Simulation summary

Within PBE+D3(BJ), ordered Hf<sub>0.8</sub>Zr<sub>0.2</sub>Se<sub>2</sub> in P-3m1 (+1.2% equibiaxial strain in (0001)) (remark: doubtful: the gap is so narrow that the bands may be inverted) is found to have a hole mass (harmonic mean over directions) of 0.394 m_e.
ordered SrHf<sub>0.5</sub>Ti<sub>0.5</sub>O<sub>3</sub> in P4/mmm (at 10 GPa) was studied in RPBE (remark: doubtful), where its hole mass (harmonic mean over directions) equals 1.221 m_e.
Within DFT-PBE, the scandium gallium aluminum oxide ScGa<sub>2</sub>AlO<sub>6</sub> in R3 ((0001) plane strained biaxially by -2.25%, remaining dimensions unchanged) is found to have a hole mass (harmonic mean over directions) of 1.984 m_e.
the tin molybdenum oxide SnMoO<sub>5</sub> in P2<sub>1</sub>/m was studied in rev-vdW-DF2 (remark: doubtful), where its hole mass (harmonic mean over directions) equals 2.955 m_e.
Within vdW-DF, ordered In<sub>0.5</sub>Ga<sub>0.5</sub>S<sub>0.25</sub>Se<sub>0.75</sub> in P3m1 ((0001) plane strained biaxially by -3%, remaining dimensions unchanged) is found to have a hole mass (harmonic mean over directions) of 0.391 m_e.
Within PBE+D3(BJ), ordered W<sub>0.5</sub>Mo<sub>0.5</sub>SSe in P-6m2 (ε = +1.5% along [1-100], all other strain components zero) is found to have a hole mass (harmonic mean over directions) of 0.727 m_e, an energy relative to the unstrained cell of 2.747 meV/atom and a uniaxial stress, positive in tension of 3.112 GPa.
Ni4 O8 Si1 Ti1 in F-43m was studied in DFT-r2SCAN, where its hole mass (harmonic mean over directions) equals 1.488 m_e and its largest spin moment on one atom equals 1.633 μB.
willemite-II Si3N4 in I-43d (-1.5% biaxial strain in the (110) plane) was studied in GFN1-xTB (tight binding) (remark: doubtful), where its hole mass (harmonic mean over directions) equals 2.290 m_e.
Within rVV10, the cadmium sulfide CdS in P6<sub>3</sub>mc (at the lattice parameters of CdSe) is found to have a hole mass (harmonic mean over directions) of 0.224 m_e. Experiment gives unstrained CdS (wurtzite, P63mc) a hole mass of 0.8 m_e.
ordered In<sub>0.5</sub>GaAl<sub>0.5</sub>O<sub>3</sub> in Cm was studied in mBJ (remark: doubtful), where its hole mass (harmonic mean over directions) equals 4.707 m_e.
Within DFT-r2SCAN, ordered NaTa<sub>0.5</sub>Nb<sub>0.5</sub>O<sub>3</sub> in Fm-3m (uniaxial strain ε = +2% along [110]) (remark: doubtful) is found to have a hole mass (harmonic mean over directions) of 1.603 m_e.
Within DFT-PBE, the lutetium yttrium scandium oxide LuYSc<sub>2</sub>O<sub>6</sub> in P4/mmm (remark: doubtful) is found to have a hole mass (harmonic mean over directions) of 0.660 m_e.
ordered W<sub>0.75</sub>Mo<sub>0.25</sub>O<sub>3</sub> in I4mm (at 6 GPa) was studied in DFT-r2SCAN (remark: doubtful), where its hole mass (harmonic mean over directions) equals 1.592 m_e.
Within DFT-PBEsol, SiO2 in C2/c (remark: doubtful) is found to have a hole mass (harmonic mean over directions) of 2.552 m_e.
Within DFT-r2SCAN, the barium lead zirconium oxide BaPbZr<sub>2</sub>O<sub>6</sub> in Amm2 (remark: doubtful) is found to have a hole mass (harmonic mean over directions) of 1.664 m_e.
the cesium selenide Cs<sub>2</sub>Se<sub>3</sub> in Cmc2<sub>1</sub> was studied in DFT-PBEsol, where its hole mass (harmonic mean over directions) equals 1.590 m_e, its shear modulus (Hill average) equals 7.18 GPa, its Young's modulus (Hill average) equals 18.04 GPa, its Poisson's ratio (Hill average) equals 0.256 and its longitudinal speed of sound in a polycrystal equals 2.173 km/s.
Within LAK, B1 Ga1 In2 P4 in Pm is found to have a hole mass (harmonic mean over directions) of 0.289 m_e.
Within DFT-PBEsol, MgZnSe2 in P3m1 is found to have a hole mass (harmonic mean over directions) of 0.358 m_e, a shear modulus (Hill average) of 19.20 GPa, a Young's modulus (Hill average) of 51.59 GPa, an elastic constant C11 of 82.80 GPa and an elastic constant C12 of 43.13 GPa.
Hf1 K1 La1 O6 Ti1 in F-43m (at 9 GPa) was studied in DFT-PBEsol (remark: doubtful), where its hole mass (harmonic mean over directions) equals 1.239 m_e.
Within DFT-PBE, the bismuth lead titanium oxide Bi<sub>2</sub>PbTiO<sub>6</sub> in Pmm2 (remark: doubtful) is found to have a hole mass (harmonic mean over directions) of 1.093 m_e.
Within WC, Cd6 S5 Se1 in P3m1 is found to have a hole mass (harmonic mean over directions) of 0.320 m_e.
An isolated sheet of tin sulfide SnS<sub>2</sub> (under an in-plane biaxial strain of +4%) was studied in DFT-PBE, where its hole mass (harmonic mean over directions) equals 1.890 m_e, its energy relative to the unstrained cell equals 30.84 meV/atom and its mean in-plane stress, positive in tension equals 2.890 N/m.
Within DFT-PBE, ordered WSe<sub>0.75</sub>Te<sub>1.25</sub> in P3m1 is found to have a hole mass (harmonic mean over directions) of 1.423 m_e.
Ag1 Li1 P2 S6 in C2 ((010) plane strained biaxially by -1.5%, remaining dimensions unchanged) was studied in GLLB-SC (remark: doubtful), where its hole mass (harmonic mean over directions) equals 1.002 m_e.
Within DFT-PBE, Ge1 Si2 in C2/m (uniaxial strain ε = -1.5% along [100]) is found to have a hole mass (harmonic mean over directions) of 0.188 m_e, an energy relative to the unstrained cell of 2.116 meV/atom and a uniaxial stress, positive in tension of -2.112 GPa.
Within DFT-PBE, Ca2MgF6 in P-3m1 (remark: doubtful) is found to have a hole mass (harmonic mean over directions) of 4.088 m_e.
Within DFT-PBE, the scandium indium gallium oxide ScInGa<sub>2</sub>O<sub>6</sub> in P3m1 (+1% equibiaxial strain in (0001)) (remark: doubtful) is found to have a hole mass (harmonic mean over directions) of 0.646 m_e.
CaGa2SnO6 in R-3 (at 3 GPa) was studied in DFT-r2SCAN (remark: doubtful), where its hole mass (harmonic mean over directions) equals 1.839 m_e.
ordered WSe<sub>1.5</sub>Te<sub>0.5</sub> in P3m1 (uniaxial strain ε = -2% along [11-20]) was studied in optB88-vdW, where its hole mass (harmonic mean over directions) equals 1.057 m_e, its energy relative to the unstrained cell equals 4.741 meV/atom and its uniaxial stress, positive in tension equals -3.409 GPa.
Within DFT-r2SCAN, Ge1 S12 Si2 Sn3 in P2 (at 2.5 GPa) (remark: doubtful) is found to have a hole mass (harmonic mean over directions) of 1.198 m_e.
O6 Si2 Zr1 in C222 (uniaxial strain ε = +2% along [100]) was studied in optB88-vdW (remark: doubtful), where its hole mass (harmonic mean over directions) equals 2.401 m_e.
Within DFT-r2SCAN, tetragonal BiOBr (+0.8% equibiaxial strain in (001)) is found to have a hole mass (harmonic mean over directions) of 1.017 m_e.